Computed values

Q: What does PBEsol give for Si randomly substituted for Ti in titanium disilicide [Cmcm, #63] (concentration 36% on the titanium sublattice, 12.1 per 100 sites overall) (remark: the lattice partly rebuilt itself on relaxing; not fully relaxed)?
A: The typical distance from Ti to the nearest Ti is 3.36 Å, the typical distance from Ti to the nearest Si is 2.55 Å and the typical distance from Si to the nearest Si is 2.41 Å.

Task: estimate the PBEsol result for random vacancies on the Ti sublattice of titanium trialuminide [I4/mmm, #139] (tetragonal D022, Ti-site defect fraction 25%, equivalent to 6.2 in every 100 lattice sites).
Answer: typical distance from Ti to the nearest Ti 3.80 Å, typical distance from Ti to the nearest Al 2.70 Å and typical distance from Al to the nearest Al 2.68 Å